DFT results

compound, symmetry, system, functional, remark, result
CoSi2 (cobalt disilicide), Fm-3m, "unsupported (111) film with a thickness of 0.51 nm, made, 5-layer slab, Si-terminated on both sides, outermost Si–Si interlayer spacing 1.53 Å before relaxation", RPBE on rescaled r2SCAN geometries, -, Fermi-level DOS per atom 0.557 states/(eV atom)
TiSi2 with an amorphous structure, -, liquid-quenched, LDA on PBEsol geometries, a learned potential made the glass, g(E_F) 0.51 states/(eV atom); energy above the Fddd crystal 0.284 eV/atom
NiSi2, Fm-3m, "free-standing 1.24 nm thick (111) film, 12 atomic layers, both faces Si-terminated and cut 0.78 Å above the next Ni layer, with 8 O atoms/nm² adsorbed in an ordered layer on the top face", DFT-r2SCAN, -, DOS at E_F per conductor atom 0.285 states/(eV atom)
Cu (copper), Fm-3m, "unsupported (111) film with a thickness of 2.27 nm, made, number of atomic layers N = 11", PBEsol on rescaled r2SCAN geometries, -, Fermi-level DOS per atom 0.309 states/(eV atom)
Al (aluminium), Fm-3m, "randomly distributed Si_Al substitutional defects, N_defects/N_sites = 12.0/100", DFT-PBEsol, -, Fermi-level DOS per atom 0.41 states/(eV atom)
ZrN (zirconium(III) nitride), Fm-3m, "vacancies created by randomly removing Zr atoms, 2.9 defects per 100 lattice sites, i.e. 6% of the Zr sublattice", LDA on PBEsol geometries, -, Fermi-level DOS per atom 0.31 states/(eV atom)
Mo3Al, Pm-3n, "randomly placed Al atoms on Mo sites, 12.0 per 100 lattice sites, or 16% of the Mo sites", DFT-PBEsol, -, Fermi-level DOS per atom 0.55 states/(eV atom)
WSi2 (tungsten silicide), I4/mmm, "vacancies created by randomly removing W atoms, 3.2 defects per 100 lattice sites, i.e. 10% of the W sublattice", DFT-PBEsol, -, Fermi-level DOS per atom 0.10 states/(eV atom)
MoP, P-6m2, "free-standing 1.75 nm thick (0001) film, 11 atomic layers, both faces Mo-terminated, with 5.5 N atoms/nm² adsorbed in an ordered layer on the top face", DFT-r2SCAN, -, DOS at E_F per conductor atom 0.503 states/(eV atom)
Ir (iridium), Fm-3m, "unsupported (100) film with a thickness of 0.77 nm, made, number of atomic layers N = 4", RPBE on rescaled r2SCAN geometries, -, Fermi-level DOS per atom 1.61 states/(eV atom)
CoSi (cobalt monosilicide), P213, "unsupported (100) film with a thickness of 1.75 nm, made, 32-atomic-layer slab, Co/Si termination on both sides, each cut 0.87 Å above the adjacent Co/Si layer", PBEsol on rescaled r2SCAN geometries, functionals differ widely on its moments, Fermi-level DOS per atom 0.460 states/(eV atom)
NbAs (niobium monoarsenide), I41md, "freestanding nanowire (growth direction [110], diameter 1.29 nm), 36 atoms per unit cell, composition Nb18As18", DFT-r2SCAN, partly reconstructed from the ideal cut, Fermi-level DOS per atom 0.440 states/(eV atom)
IrSi (iridium monosilicide), Pnma, "vacancies created by randomly removing Si atoms, 12.0 defects per 100 lattice sites, i.e. 24% of the Si sublattice", LDA on PBEsol geometries, "a cell changed shape, which a film might not allow", Fermi-level DOS per atom 0.40 states/(eV atom)
Nb (columbium), Im-3m, "unsupported (111) film with a thickness of 0.67 nm, made, number of atomic layers N = 7", PBEsol on rescaled r2SCAN geometries, functionals differ widely on its moments, Fermi-level DOS per atom 1.07 states/(eV atom)
Ta (elemental tantalum), Im-3m, "unsupported (110) film with a thickness of 0.7 nm, made, 3 atomic layers thick, top surface covered by an ordered oxygen overlayer at 6.5 atoms nm⁻²", DFT-r2SCAN, -, DOS at E_F per conductor atom 1.11 states/(eV atom)
RhSi (rhodium monosilicide), Pnma, "freestanding nanowire (growth direction [010], diameter 1.06 nm), 20 atoms per unit cell, composition Rh10Si10", PBEsol + non-self-consistent spin-orbit coupling on rescaled r2SCAN geometries, partly reconstructed from the ideal cut, Fermi-level DOS per atom 0.715 states/(eV atom)